First-principles data

Compound  Symmetry  Case  Functional  Remark  Result
F interstitial in an electrode/dielectric/electrode stack of amorphous HfO<sub>2</sub> between TiN(001)  -  interface 1, 2.2 Å on the electrode side, density per area 8.6×10¹³ cm⁻²  LAK  one site in one model; the defect moves or rebonds away from this site; only metastable here  Q<sub>Bader</sub>(F) -0.88 e
cubic ordered Mg<sub>0.75</sub>Cd<sub>0.25</sub>Te  P-43m, cubic  fluorine substituting for tellurium, alloy with ordered site occupancies  r²SCAN+rVV10  -  fluorine Bader net charge at a total defect charge of +1 -0.94 e; fluorine Bader net charge at a total defect charge of -1 -0.98 e